First-principles data

| Compound | Space group | Method | Result |
|---|---|---|---|
| rubidium neodymium tetraphosphate | C2/c | r2SCAN meta-GGA | rms displacement at 298 K (P, a) 0.076 Å; rms displacement at 298 K (P, b) 0.090 Å; rms displacement at 298 K (P, c) 0.083 Å; rms displacement at 298 K (O, a) 0.107 Å; rms displacement at 298 K (O, b) 0.115 Å; rms displacement at 298 K (O, c) 0.111 Å |
| Li₈TaNb₇O₂₄ | R3 | r2SCAN meta-GGA | rms displacement at 298 K (O, c) 0.081 Å; rms displacement at 298 K (O, perpendicular to c) 0.080 Å |
| diindium pentatelluride(I) | Cc | r²SCAN+rVV10 | rms displacement at 298 K (In, a) 0.142 Å; rms displacement at 298 K (In, b) 0.183 Å; rms displacement at 298 K (In, c) 0.164 Å; rms displacement at 298 K (Te, a) 0.143 Å; rms displacement at 298 K (Te, b) 0.174 Å; rms displacement at 298 K (Te, c) 0.147 Å |
| double perovskite Ca₂CoReO₆ | - | r²SCAN+U | rms displacement at 298 K (Re, a) 0.058 Å; rms displacement at 298 K (Re, b) 0.057 Å; rms displacement at 298 K (Re, c) 0.057 Å; rms displacement at 298 K (O, a) 0.083 Å; rms displacement at 298 K (O, b) 0.084 Å; rms displacement at 298 K (O, c) 0.083 Å |
| Cu₂In₂SeS₃ | C2 | r2SCAN meta-GGA | rms displacement at 298 K (Cu, a) 0.127 Å; rms displacement at 298 K (Cu, b) 0.134 Å; rms displacement at 298 K (Cu, c) 0.132 Å; rms displacement at 298 K (In, a) 0.104 Å; rms displacement at 298 K (In, b) 0.105 Å; rms displacement at 298 K (In, c) 0.106 Å |
| ScInTe₃ | Cmc2₁ | r²SCAN+rVV10 | rms displacement at 298 K (Sc, a) 0.114 Å; rms displacement at 298 K (Sc, b) 0.122 Å; rms displacement at 298 K (Sc, c) 0.119 Å; rms displacement at 298 K (In, a) 0.124 Å; rms displacement at 298 K (In, b) 0.160 Å; rms displacement at 298 K (In, c) 0.119 Å |
| Mg2FeAsO6 | R3 | r²SCAN+U | rms displacement at 298 K (O, c) 0.070 Å; rms displacement at 298 K (O, perpendicular to c) 0.066 Å |
| doubly ordered perovskite NaHoNiWO₆ | - | r²SCAN+U | rms displacement at 298 K (Ni, a) 0.066 Å; rms displacement at 298 K (Ni, b) 0.065 Å; rms displacement at 298 K (Ni, c) 0.064 Å; rms displacement at 298 K (W, a) 0.057 Å; rms displacement at 298 K (W, b) 0.056 Å; rms displacement at 298 K (W, c) 0.056 Å |
| Ba₆Ga₅O | R-3c | r2SCAN meta-GGA | rms displacement at 298 K (Ba, c) 0.121 Å; rms displacement at 298 K (Ba, perpendicular to c) 0.123 Å; rms displacement at 298 K (Ga, c) 0.115 Å; rms displacement at 298 K (Ga, perpendicular to c) 0.125 Å; rms displacement at 298 K (O, c) 0.125 Å; rms displacement at 298 K (O, perpendicular to c) 0.126 Å |
| brannerite-type ZnV2O6 | C2/m | r2SCAN meta-GGA | rms displacement at 298 K (Zn, a) 0.108 Å; rms displacement at 298 K (Zn, b) 0.126 Å; rms displacement at 298 K (Zn, c) 0.085 Å; rms displacement at 298 K (V, a) 0.079 Å; rms displacement at 298 K (V, b) 0.063 Å; rms displacement at 298 K (V, c) 0.074 Å |
| Na₈Cu₅O₁₀ | Cm | r2SCAN meta-GGA | rms displacement at 298 K (O, a) 0.138 Å; rms displacement at 298 K (O, b) 0.093 Å; rms displacement at 298 K (O, c) 0.095 Å |
| Ge₂O₃F₂ | P-1 | r2SCAN meta-GGA | rms displacement at 298 K (Ge, a) 0.058 Å; rms displacement at 298 K (Ge, b) 0.054 Å; rms displacement at 298 K (Ge, c) 0.059 Å; rms displacement at 298 K (O, a) 0.068 Å; rms displacement at 298 K (O, b) 0.066 Å; rms displacement at 298 K (O, c) 0.068 Å |
| KYS₂ | R-3m | r²SCAN+rVV10 | rms displacement at 298 K (K, c) 0.107 Å; rms displacement at 298 K (K, perpendicular to c) 0.123 Å; rms displacement at 298 K (Y, c) 0.093 Å; rms displacement at 298 K (Y, perpendicular to c) 0.080 Å; rms displacement at 298 K (S, c) 0.092 Å; rms displacement at 298 K (S, perpendicular to c) 0.089 Å |
| YAlO2S | P4mm | r2SCAN meta-GGA | rms displacement at 298 K (Y, c) 0.071 Å; rms displacement at 298 K (Y, perpendicular to c) 0.059 Å; rms displacement at 298 K (Al, c) 0.066 Å; rms displacement at 298 K (Al, perpendicular to c) 0.063 Å; rms displacement at 298 K (O, c) 0.079 Å; rms displacement at 298 K (O, perpendicular to c) 0.064 Å |
| BiMnSbO₆ | P-31c | r²SCAN+U | rms displacement at 298 K (O, c) 0.087 Å; rms displacement at 298 K (O, perpendicular to c) 0.079 Å |
| KNaV₂O₆ | C2/c | r2SCAN meta-GGA | rms displacement at 298 K (K, a) 0.177 Å; rms displacement at 298 K (K, b) 0.125 Å; rms displacement at 298 K (K, c) 0.146 Å; rms displacement at 298 K (Na, a) 0.130 Å; rms displacement at 298 K (Na, b) 0.138 Å; rms displacement at 298 K (Na, c) 0.122 Å |
| Rb₂BiMoO₄(PO₄) | Ibca | r2SCAN meta-GGA | rms displacement at 298 K (O, a) 0.138 Å; rms displacement at 298 K (O, b) 0.135 Å; rms displacement at 298 K (O, c) 0.141 Å |
| SrBiCuS3 | P21/m | r2SCAN meta-GGA | rms displacement at 298 K (Cu, a) 0.144 Å; rms displacement at 298 K (Cu, b) 0.147 Å; rms displacement at 298 K (Cu, c) 0.128 Å; rms displacement at 298 K (S, a) 0.105 Å; rms displacement at 298 K (S, b) 0.096 Å; rms displacement at 298 K (S, c) 0.105 Å |
| Rb₂Se₂O₇ | C2/c | r2SCAN meta-GGA | rms displacement at 298 K (O, a) 0.181 Å; rms displacement at 298 K (O, b) 0.184 Å; rms displacement at 298 K (O, c) 0.189 Å |
| BaCu(CO3)F2 | Pbcm | r2SCAN meta-GGA | rms displacement at 298 K (C, a) 0.080 Å; rms displacement at 298 K (C, b) 0.073 Å; rms displacement at 298 K (C, c) 0.094 Å; rms displacement at 298 K (O, a) 0.090 Å; rms displacement at 298 K (O, b) 0.083 Å; rms displacement at 298 K (O, c) 0.122 Å |
| Y₃CuSiS₇ | P6₃ | r2SCAN meta-GGA | rms displacement at 298 K (S, c) 0.089 Å; rms displacement at 298 K (S, perpendicular to c) 0.084 Å |
| SrSi(BO₃)₂ | R-3 | r2SCAN meta-GGA | rms displacement at 298 K (Sr, c) 0.076 Å; rms displacement at 298 K (Sr, perpendicular to c) 0.086 Å; rms displacement at 298 K (Si, c) 0.072 Å; rms displacement at 298 K (Si, perpendicular to c) 0.055 Å; rms displacement at 298 K (B, c) 0.076 Å; rms displacement at 298 K (B, perpendicular to c) 0.061 Å |
| Cs₆AlSb₃ | P2₁/m | r²SCAN+rVV10 | rms displacement at 298 K (Cs, a) 0.178 Å; rms displacement at 298 K (Cs, b) 0.165 Å; rms displacement at 298 K (Cs, c) 0.177 Å; rms displacement at 298 K (Al, a) 0.133 Å; rms displacement at 298 K (Al, b) 0.127 Å; rms displacement at 298 K (Al, c) 0.131 Å |
| Sr₂AgBiO₆ | P2₁/c | r2SCAN meta-GGA | rms displacement at 298 K (Bi, a) 0.075 Å; rms displacement at 298 K (Bi, b) 0.066 Å; rms displacement at 298 K (Bi, c) 0.079 Å; rms displacement at 298 K (O, a) 0.102 Å; rms displacement at 298 K (O, b) 0.100 Å; rms displacement at 298 K (O, c) 0.108 Å |